CdMnZnTe3 in Imm2, (010) surface, slab thickness = 8.8 Å / DFT-PBEsol / mean distance to the closest neighbouring atom: 2.645 Å / distance between the top and bottom atomic planes of the slab: 7.109 Å / shortest interatomic contact: 2.587 Å